DFT results

cubic ordered Mg0.25Zn0.75Se (P-43m, No. 215), Fe_Mg, ordered alloy by DD-RSH-CAM (remark: this method missed its lab check) => most positive thermodynamically stable charge state 1 e, lowest thermodynamically stable charge state 0.00 e